{"compound": "As4SSe", "space_group": "Pc", "system": "at 3 GPa", "method": "r2SCAN+D3(BJ)", "D(E) averaged from about 0.4 eV below to about 0.4 eV above EF [states/eV per atom]": 0.298}
{"compound": "TaNb7N8", "space_group": "Pmm2", "system": "+4.5% uniaxial strain along [010]", "method": "r2SCAN", "unit-cell parameter a [Å]": 2.944, "b [Å]": 5.843, "cell parameter along the c axis [Å]": 10.20, "theoretical density [g/cm³]": 8.929, "⟨dNN⟩ [Å]": 2.236, "shortest Ta–neighbor distance in the first coordination shell [Å]": 2.224}
{"compound": "AuH4Tl", "space_group": "Cmmm", "method": "r2SCAN+rVV10", "volume [A^3/atom]": 12.9}
{"compound": "boron nitride (BN)", "space_group": "Fmm2", "system": "+1.5% biaxial strain in the (010) plane", "expt.": "unstrained BN (hexagonal, P63/mmc): band gap 5.8 eV (298 K)", "method": "HSE06@PBE", "computed bandgap energy [eV]": 4.57}
{"compound": "AlGa2N3", "space_group": "P3m1", "system": "at 12 GPa", "method": "PBE", "volume [A^3/atom]": 10.7}
{"compound": "breithauptite (nickel monoantimonide)", "system": "-2% uniaxial strain along [0001]", "method": "r2SCAN", "wavenumber of the lowest-lying optical phonon at the Brillouin zone centre (negative if imaginary) [cm^-1]": 128.2}
{"compound": "BaO6SrV2", "space_group": "P4/mmm", "method": "PET-OMat-S (machine-learned potential)", "wavenumber of the lowest-lying optical phonon at the Brillouin zone centre (negative if imaginary) [cm^-1]": -245.5}
{"compound": "As2Ga3N", "space_group": "I-4m2", "system": "on the lattice of Al3NAs2", "method": "PBEsol", "stiffness matrix element C44 [GPa]": 58.56, "Poisson's ratio from the Hill-averaged bulk and shear moduli": 0.300, "longitudinal acoustic velocity (polycrystalline average) [km s⁻¹]": 5.389, "transverse acoustic velocity vT in polycrystalline form [km s⁻¹]": 2.882, "θD from the mean sound velocity [K]": 367.8}
{"compound": "MgCdHgSe3", "space_group": "P3m1", "method": "LDA", "remark": "doubtful: the gap is so narrow that the bands may be inverted", "directionally averaged hole effective mass (harmonic mean) [m_0]": 0.077}
{"compound": "platinum(IV) selenide (PtSe2)", "system": "freestanding sheet", "method": "PBE", "remark": "without LO-TO splitting", "highest optical phonon frequency at Γ [cm^-1]": 223}
{"compound": "SSb6Te8", "system": "freestanding sheet, +1.6% biaxial strain in its plane", "method": "TPSS", "valence band maximum below the vacuum level [eV]": 5.01}
{"compound": "NbS4Te4W3", "space_group": "P3m1", "system": "+1.2% biaxial strain in the (0001) plane", "method": "r2SCAN+D3(BJ)", "unit-cell parameter a [Å]": 3.423, "cell parameter along the c axis [Å]": 26.10, "theoretical density [g/cm³]": 8.043, "⟨dNN⟩ [Å]": 2.544, "shortest W–neighbor distance in the first coordination shell [Å]": 2.444, "first-shell W bond distance (max.) [Å]": 2.722}
{"compound": "α-quartz beryllium difluoride", "space_group": "P3121", "system": "+0.75% shear strain between [11-20] and [0001]", "method": "PBE", "⟨dNN⟩ [Å]": 1.564, "shortest F–neighbor distance in the first coordination shell [Å]": 1.563, "first-shell F bond distance (max.) [Å]": 1.567}
{"compound": "Ba2Fe3LaO9", "space_group": "P-3m1", "system": "at 2.5 GPa", "method": "PBE", "D(E) averaged from about 0.4 eV below to about 0.4 eV above EF [states/eV per atom]": 0.292, "DOS spin polarization near EF [%]": -41.71, "largest local spin magnetic moment μ_spin [μB]": 2.853}
{"compound": "Si4Ta3Zr", "space_group": "Pm", "method": "LDA", "D(E) averaged from about 0.2 eV below to about 0.2 eV above EF [states/eV per atom]": 0.508}
{"compound": "C4RuSc3", "space_group": "Immm", "method": "PBEsol", "D(E) averaged from about 0.2 eV below to about 0.2 eV above EF [states/eV per atom]": 0.369}
{"compound": "Mo4SSe7", "space_group": "P3m1", "system": "-1.6% biaxial strain in the (0001) plane", "method": "optB88-vdW", "directionally averaged hole effective mass (harmonic mean) [m_0]": 1.320}
{"compound": "Al2CoCu2Ti", "space_group": "Amm2", "method": "PET-OMat-S (machine-learned potential)", "formation energy [eV per atom]": -0.27}
{"compound": "BiSbV6", "space_group": "P-6m2", "system": "+3% biaxial strain in the (11-20) plane", "method": "PBE", "unit-cell parameter a [Å]": 5.764, "cell parameter along the c axis [Å]": 4.742, "theoretical density [g/cm³]": 7.945, "⟨dNN⟩ [Å]": 2.529, "shortest Sb–neighbor distance in the first coordination shell [Å]": 2.786, "first-shell Sb bond distance (max.) [Å]": 3.014}
{"compound": "Ag5Sn2Zr", "space_group": "Pmm2", "system": "-2% biaxial strain in the (100) plane", "method": "r2SCAN", "unit-cell parameter a [Å]": 4.793, "b [Å]": 5.812, "cell parameter along the c axis [Å]": 5.518, "theoretical density [g/cm³]": 9.376, "⟨dNN⟩ [Å]": 2.896, "shortest Sn–neighbor distance in the first coordination shell [Å]": 2.913}
{"compound": "AgAl4Co2Ni", "space_group": "Pmmm", "system": "-1% uniaxial strain along [100]", "method": "PBEsol", "unit-cell parameter a [Å]": 2.848, "b [Å]": 5.781, "cell parameter along the c axis [Å]": 6.072, "theoretical density [g/cm³]": 6.516, "⟨dNN⟩ [Å]": 2.477, "shortest Al–neighbor distance in the first coordination shell [Å]": 2.417}
{"compound": "Cd3BeZnSeTe4", "space_group": "C222", "method": "HSE06@PBE", "computed direct band gap [eV]": 1.641}
{"compound": "CSTa2", "space_group": "Amm2", "system": "+0.8% biaxial strain in the (001) plane", "method": "MACE-MPA-0 (machine-learned potential)", "E_strain [meV atom⁻¹]": 1.121, "direction-averaged in-plane stress σip (positive for tension) [GPa]": 1.551}
{"compound": "CCd2Co3", "space_group": "P4332", "method": "PBE", "formation energy [eV per atom]": 0.46}
{"compound": "PtInSn", "space_group": "F-43m", "method": "r2SCAN", "remark": "doubtful: it includes the strain energy of another functional's geometry", "formation energy [eV per atom]": -0.57}
{"compound": "Mn2P2Sr", "space_group": "P-3m1", "method": "PBEsol", "net magnetic moment μ [μ_B/atom]": 0.71}
{"compound": "RbCaInP2", "space_group": "P-4m2", "system": "+2.4% biaxial strain in the (001) plane", "method": "PBEsol", "wavenumber of the lowest-lying optical phonon at the Brillouin zone centre (negative if imaginary) [cm^-1]": 43.63}
{"compound": "3R-copper indium oxide", "system": "-3% biaxial strain in the (0001) plane, other dimensions held", "method": "PBEsol", "⟨dNN⟩ [Å]": 1.890, "shortest In–neighbor distance in the first coordination shell [Å]": 2.146, "first-shell In bond distance (max.) [Å]": 2.146}
{"compound": "HfPtSe2Te2", "system": "freestanding sheet", "method": "LDA", "remark": "doubtful: it includes the strain energy of another functional's geometry", "formation energy [eV per atom]": -0.63}
{"compound": "AgLi3H8N4", "space_group": "I-4", "system": "-3% biaxial strain in the (001) plane", "method": "revPBE", "CBM effective mass [m_0]": 0.54}
{"compound": "C3Nb3SiV", "space_group": "P3m1", "system": "-2% uniaxial strain along [1-100]", "method": "PET-OMAD-S (machine-learned potential)", "volume [A^3/atom]": 11.6}
{"compound": "MgPbSeTe", "space_group": "P3m1", "method": "PET-OMat-S (machine-learned potential)", "volume [A^3/atom]": 36.0}